Simulation summary

compound; space group; system; functional; remark; result; measured
Σ83 (735)[11-2] symmetric tilt grain boundary in rock-salt HfN; -; -; r2SCAN; not checked against measurements; W_sep 3.11 J/m^2; -
C; Fd-3m, No. 227; under a constant hydrostatic pressure of 8 GPa; r2SCAN; -; a 3.538 Å; C (diamond, Fd-3m) at ambient pressure: a = 3.57 Å (natural diamond)
Br + Re system (two neutral atoms in free space); -; lowest electronic state found, relative to the separate atoms; scalar-relativistic MP2; "not checked against measurements; lacks spin-orbit coupling, which matters here"; "potential energy of interaction with the atoms 1.1 Å apart 134.7 eV; potential energy of interaction with the atoms 1.2 Å apart 85.43 eV; potential energy of interaction with the atoms 1.3 Å apart 54.29 eV; potential energy of interaction with the atoms 1.4 Å apart 34.36 eV; potential energy of interaction with the atoms 1.5 Å apart 21.52 eV; potential energy of interaction with the atoms 1.6 Å apart 12.91 eV"; -
wurtzite GaN; -; (v(Ga) + H(i)) complex, charge -1, spin 1/2, about C1 symmetry, nucleus: Ga with 4 N at 1.92 to 1.95 Å, 1.94 Å from the atom with the most spin; r2SCAN on HSE06 geometries; the sign means little, as η is near 1; ⁶⁹Ga quadrupole coupling constant 9.83 MHz; -
a-HfO2 with a surface OH coverage of 6.7 per nm²; -; "reaction O-H* + Hf(OtBu)4 → O-Hf(OtBu)3* + tBuOH (Hf(OtBu)4 = tetrakis(tert-butoxo)hafnium) at a full inhibitor layer of bis(dimethylamino)dimethylsilane (bound by SiMe2(NMe2)2 + H* → SiC4H12N* + C2H7N; 1.7 per nm²), less one molecule per cell,, 1.19 nm² cell, gas at 10 Pa"; transition-state theory on HSE06-D3(BJ)//r2SCAN+rVV10; "not checked against measurements; crowded by its periodic images; one patch of a glass that a learned potential made; with estimated vibrations"; "kB T² d ln k/dT for the reaction from the adsorbed state at 250 °C 0.39 eV; log10 of the rate constant from the adsorbed state in s⁻¹ at 250 °C 5.8"; -
bare Si(100), with buckled dimers (p(2×2)); -; "Si atom (in H2ISi; bonded to 2 H and I, and to Si of the surface) of reacted SiH2I2 (split into H2ISi (on Si) and I (on Si)), coverage 0.85 per nm²"; HSE06 ΔSCF on r2SCAN+rVV10 geometries; "not checked against measurements; other products may be lower; less sure, as electrons probably drifted into a level that the hole pulls down"; Si 2p3/2 core-level shift relative to Si bonded to 2 H and 2 I in gas-phase SiH2I2 -1.93 eV; -
zinc-blende ZnSe; F-43m; Sn on Se's site, with the pure elements as reservoirs; r2SCAN with HSE06 band edges; not checked against measurements; "midgap formation energy 4.12 eV; thermodynamically stable charge state at EF = E_VBM + Eg/2 0.00 e"; -
amorphous gallium-zinc oxide (1:1 Ga:Zn); -; "O atom (bonded to 1 Ga and 3 Zn; 2.88 Å from the defect) at an O vacancy (charge +2; the missing O was bonded to 1 Ga and 3 Zn; nearest metals Ga at 2.5 Å, Zn at 2.6 Å, Zn at 2.7 Å, Zn at 2.8 Å and Ga at 3.6 Å)"; LAK on r2SCAN geometries; "such values missed their lab check; a learned potential made the glass; includes a lasting rearrangement of the glass"; ¹⁷O quadrupolar coupling constant C_Q -1.44 MHz; -
EI fragmentation of gaseous Cr(OH) to Cr⁺ (Cr(OH) + e⁻ → Cr⁺ + OH + 2e⁻); -; -; B2GP-PLYP-D3(BJ)//ωB97X-D3(BJ); not checked against measurements; 0 K thermochemical threshold energy 10.31 eV; -
Pca21-phase HfO2 doped with 6.25% La and 6.25% Y (cation-site basis) and containing 3.12% compensating O vacancies (O-site basis); -; stress-free, one quasi-random Hf28La2Y2O62 cell; PBEsol; not checked against measurements; "arithmetic mean of the Voigt and Reuss bulk moduli 208 GPa; isotropic aggregate shear modulus, (GV + GR)/2 84 GPa"; -
wurtzite-type GaN with zinc substituted on 8.33% and niobium on 4.17% of the cation sites; -; stress-free, one quasi-random Ga42Zn4Nb2N48 cell, single domain; LDA; not checked against measurements; "elastic stiffness constant C11 342 GPa; elastic stiffness constant C12 138 GPa; elastic stiffness constant C13 107 GPa; elastic stiffness constant C33 372 GPa; elastic stiffness constant C44 88 GPa"; -
an isolated pair of neutral Kr and Ir atoms; -; lowest electronic state found, head-on collision, by centre-of-mass energy; scalar-relativistic Hartree-Fock; "not checked against measurements; lacks spin-orbit coupling, which matters here"; "distance of closest approach at 1 eV 2.548 Å; distance of closest approach at 3 eV 2.136 Å; distance of closest approach at 10 eV 1.762 Å; distance of closest approach at 30 eV 1.480 Å; distance of closest approach at 100 eV 1.189 Å"; -
carbon-doped oxide (SiCOH) with one CH3 per Si (amorphous Si22C22O33H66 model); -; reaction Si-O + HBr → Si-Br + H-O of one molecule with one Si-O bond, at one 1.63 Å bond picked as typical, with the attacked Si bonded to 3 O and 1 C, and the leaving O to 2 Si at an angle of 133° to the bond, at the transition state; r2SCAN+rVV10; the glass is a bond-switching model; "atoms-in-molecules (AIM) charge on the Si undergoing attack 3.01 e; Bader effective charge of the departing O atom -1.53 e; partial charge (Bader) on the molecule's Br -0.66 e; q_Bader(transferred H) 0.65 e"; -
InGaZnO4; P2/m; Al on Zn's site, Ga and Zn ordered in rows, charge +1; r2SCAN; such values missed their lab check; "initial-state ΔEB(O 1s) w.r.t. perfect crystal (avg. of 3 atoms at r = 1.8 Å from defect center, lower-valued of 2 site types at this r) 0.38 eV; initial-state chemical shift of the oxygen 1s binding energy, referenced to the perfect lattice, for the atom with the higher value of 2 distinct kinds lying 1.8 Å from the centre of the defect 0.59 eV; initial-state O 1s core-level shift ΔEB with respect to the perfect crystal for the atom at 2.2 Å from the defect centre 0.77 eV; ΔEB(O 1s) relative to the perfect crystal (initial state, mean of 2 atoms 3.9 Å from the defect centre) 0.49 eV; initial-state O 1s core-level shift ΔEB with respect to the perfect crystal for the atom at 4.0 Å from the defect centre 0.45 eV"; -
Ir; Fm-3m, No. 225; vacancy-trapped fluorine, vacancies in equilibrium, under 1 bar of F2, if no compound forms; PBEsol on rescaled r2SCAN geometries; not checked against measurements; "base-10 logarithm of the solid solubility of fluorine at 100 °C in atoms per matrix atom -30.5; base-10 logarithm of the solid solubility of fluorine at 400 °C in atoms per matrix atom -18.2; base-10 logarithm of the solid solubility of fluorine at 800 °C in atoms per matrix atom -12.4"; -
zero-bias junction of w-Ga0.67Sc0.33N(0001) with Ta-terminated TaN(111) on both sides; -; 8 cation planes thick, ordered alloy with zigzag chains of the rarer cation, rock-salt TaN strained to fit the film, single domain, at the interface that the polarization points away from; r2SCAN+rVV10; "not checked against measurements; the electrode is strained by up to 6.5%; an interface reacted"; "2D density of N(film)···Ta(electrode) close contacts 31.7 per nm²; shortest N(film)–Ta(electrode) distance 1.95 Å; mean contact distance d(N_film–Ta_electrode) 2.06 Å; 2D density of Ga(film)···Ta(electrode) close contacts 21.1 per nm²; shortest Ga(film)–Ta(electrode) distance 2.73 Å; mean contact distance d(Ga_film–Ta_electrode) 2.90 Å"; -